OsBiO4 (Cmcm); r2SCAN linear response; magnon bandwidth from linear-response theory 396 meV; Curie-Weiss temperature from linear response -649 K; spin-wave velocity vsw from linear-response theory 119.4 km s⁻¹; T_N^MFA (linear response) 1216 K
OsYO4 (P21/c); r2SCAN linear response; magnon bandwidth from linear-response theory 163 meV; Curie-Weiss temperature from linear response -755 K; spin-wave velocity vsw from linear-response theory 65.2 km s⁻¹; T_N^MFA (linear response) 709 K
Cu2Nd2SrO6 (I4/mmm); r2SCAN linear response; magnon bandwidth from linear-response theory 550 meV; Curie-Weiss temperature from linear response -289 K; spin-wave velocity vsw from linear-response theory 183.0 km s⁻¹; T_N^MFA (linear response) 472 K
Y2Cu2O5 (Pbam); r2SCAN linear response; magnon bandwidth from linear-response theory 339 meV; Curie-Weiss temperature from linear response -211 K; spin-wave velocity vsw from linear-response theory 98.9 km s⁻¹; T_N^MFA (linear response) 365 K